Computed values

crystal; space group; theory; result
MnAgCuSiS4; I-4, tetragonal; DFT (PBEsol); "Poisson's ratio (Hill average) 0.371; longitudinal speed of sound in a polycrystal 5.124 km/s; transverse speed of sound in a polycrystal 2.322 km/s; elastic Debye temperature 291.7 K"
MoTa4C4; I4/m, tetragonal; PET-OMAD-S (machine-learned potential); volume 11.7 Å³ per atom